Calculated properties

Formula & Symmetry & System & Functional & Remark & Result & expt. \\
\hline
ordered Mg0.25Cd0.5Zn0.25Te & No. 82 & - & PET-OMat-S (machine-learned potential) & - & atomic volume 34.1 A^3/atom & - \\
hexagonal Li3P & P63/mmc & Si substituting for P, under +2% of biaxial strain in the (0001) plane, 1 in 18 & HSE03 & - & computed width of the largest electronic gap close to EF 0.518 eV; computed gap between the highest occupied and lowest unoccupied levels 0.224 eV; largest local spin magnetic moment μ_spin 0.157 μB & - \\
ZrGa3 & I4/mmm & (100) surface, 7.8 Å film & WC & - & computed band gap 0.00 eV & - \\
MgZnO2 & P3m1 & neutral Zn vacancy, 36-atom cell & DFT-PBE & - & net spin magnetic moment per cell 2 μB; largest local spin magnetic moment μ_spin 0.272 μB & - \\
TiTaNb2C4(110) surface & No. 99 & 4.4-Å-thick slab & DFT-r2SCAN & - & electronic density of states near the Fermi level (within about 0.2 eV) 0.365 states/eV per atom & - \\
CoPt2Ni & No. 47 & - & PET-OMat-S (machine-learned potential) & without LO-TO splitting & highest-frequency Γ mode without LO–TO splitting 225 cm⁻¹ & - \\
ordered Hf0.5Zr0.5O2 & No. 19 & - & DFT-PBEsol & - & density 8.044 g/cm3; ⟨dNN⟩ 2.090 Å; cell length a 5.166 Å; unit-cell parameter b 5.272 Å; c-axis length 10.12 Å; average distance from Hf to its 7 nearest neighbors 2.132 Å & - \\
Rb2Hg7 & No. 164 & - & optB86b-vdW & - & electronic density of states near the Fermi level (within about 0.4 eV) 0.353 states/eV per atom & - \\
AgCuNiSn(100) surface & No. 31 & 6.7-Å-thick slab & DFT (LDA) & - & electronic density of states near the Fermi level (within about 0.2 eV) 0.631 states/eV per atom & - \\
L21 Co2MnSi & - & - & DFT-r2SCAN & - & electronic density of states near the Fermi level (within about 0.2 eV) 0.273 states/eV per atom; Fermi-surface average of vF 5.791 10⁵ m/s; spin polarisation near the Fermi level 99.55 %; largest local spin magnetic moment μ_spin 3.057 μB & ordered moment = 3.6 μB (L21, for Mn) \\
Sr2TiRuO6 & No. 123 & - & DFT-PBE & - & electronic density of states near the Fermi level (within about 0.4 eV) 0.375 states/eV per atom; spin polarisation near the Fermi level -2.45 %; largest local spin magnetic moment μ_spin 0.134 μB & - \\
In2Ga4P3Sb3 & No. 25 & neutral antisite Ga on the Sb sublattice (site 2 of 2), simulation box of 24 atoms & DFT-r2SCAN & - & mean outward relaxation of the nearest neighbours around the defect -0.157 Å; maximum change in position of a host atom 0.221 Å & - \\